At the r²SCAN shifted to the HSE06 gap level, KNa$_4$SbO$_5$ in C2/m shows a RI (long-wavelength limit) of 1.68, a high-frequency dielectric constant ε$_∞$ of 2.82, a RI at 589 nm of 1.72, an optical anisotropy Δn in the long-wavelength limit of 0.045, a double refraction for 589 nm light of 0.052 and an Abbe no. of 20.
At the HSE06 level, Ce$_6$NbO$_{12}$ in R$\bar{3}$ shows a max. abs. magnetic moment per Ce atom (within atomic spheres) of 0.78 μB.
At the r²SCAN+U level, CoGaF$_5$ in C2/c (remark: elastically unstable) shows an elastic constant C$_{44}$ of -7.7 GPa, an elastic constant C$_{55}$ of 69.0 GPa, an elastic constant C$_{66}$ of 1.0 GPa, an elastic constant C$_{15}$ of 58.8 GPa, an elastic constant C$_{25}$ of -22.7 GPa and an elastic constant C$_{35}$ of -13.3 GPa.
At the r2SCAN level, Sn-119 Mossbauer data on Sr$_2$Pt$_4$Sn$_3$Bi in P$\bar{4}$m2 shows an average isomer shift relative to CaSnO$_3$ or SnO$_2$ of 1.76 mm/s.
According to r²SCAN+rVV10, La$_4$P$_3$ in R$\bar{3}$m has an enthalpy of formation of -1.5 eV atom⁻¹.
At the r²SCAN+rVV10 level, Rb$_3$Np$_3$TiS$_8$ in R$\bar{3}$m shows a mean Rb Bader volume of 27.7 Å^3, a mean Np Bader volume of 20.8 Å^3, a mean Ti Bader volume of 9.9 Å^3 and a mean S Bader volume of 31.6 Å^3.
At the r2SCAN level, BaAlSn$_3$ in I4mm shows a mean Ba Bader volume of 29.2 Å^3, a mean Al Bader volume of 16.7 Å^3 and a mean Sn Bader volume of 34.3 Å^3.
At the r2SCAN level, KAgCrO$_4$ in P2$_1$/m shows an electron effective mass of 3.60 mₑ.
According to r2SCAN, YbAgS2 in I41/amd has a number of 4d electrons per silver atom in filled states of 9.8, an Ag 4d-band center vs. E$_F$ (occupied states) of -3.54 eV, a number of 5d electrons per ytterbium atom in filled states of 1.9, a number of 4f electrons per ytterbium atom in filled states of 13.3, an Yb 4f-band center vs. E$_F$ (occupied states) of -1.26 eV and a number of 3p electrons per sulfur atom in filled states of 4.7.
At the r²SCAN+rVV10 level, C$_{32}$H$_{16}$CuF$_{12}$N$_8$Sb$_2$ in P$\bar{1}$ shows a charge-current spin polarization P$_j$ of -61 %.
According to r2SCAN, Sr$_2$Rh$_3$IrGe$_4$ in P$\bar{4}$m2 has a bulk modulus of 94 GPa.
According to r2SCAN, Sc$_5$Si$_3$ in I4/mcm has a logarithmic derivative of the magnetic moment with respect to volume of 1.19 and a bulk modulus B of 87.7 GPa.
According to r²SCAN+U, ZnMnF$_6$ in R$\bar{3}$ has a magnetic moment on the manganese atom of 2.51 μB.
According to r2SCAN, Sr2Rh3PtSn4 in P-4m2 has a width of the photon-energy range with hyperbolic dispersion of 0.00 eV and a mean ε2 over 800–2500 nm (interband only, no Drude term) of 37.
According to r2SCAN, La3Y2Sc in Cmmm has an average La Bader charge of 0.23 e, an average Y Bader charge of 0.05 e and an average Sc Bader charge of -0.81 e.
At the r2SCAN level, KAgTeF6 in P3 shows a number of 3p electrons per potassium atom in filled states of 6.0, a potassium 3p band centre (filled states only, valence band top at zero) of -10.68 eV, a number of 4d electrons per silver atom in filled states of 9.9, a silver 4d band centre (filled states only, valence band top at zero) of -0.67 eV, a number of 5s electrons per tellurium atom in filled states of 1.6 and a tellurium 5s band centre (filled states only, valence band top at zero) of -8.44 eV.